Crystal; Case; Functional; Minimum bond length from adsorbed-species nitrogen to surface ruthenium [Å]; Intramolecular N–H bond length of the adsorbed species [Å]
NH₂ on Ru(0001) at an initial Cp coverage of 1.3 nm⁻²; cell cross-section 1.59 nm^2; rev-vdW-DF2; 2.12; 1.02